Calculated properties

Within HSEsol, GeHfO₄ (No. 186) is found to have a calculated band gap of 6.28 eV.
Within PBE, WSiC2 (Pm) (+0.5% uniaxial strain along [010]) is found to have a N(E) within ~0.4 eV of E_F of 0.358 states/eV per atom, a strain energy per atom of 0.236 meV/atom and a uniaxial tensile stress (negative in compression) of 1.375 GPa.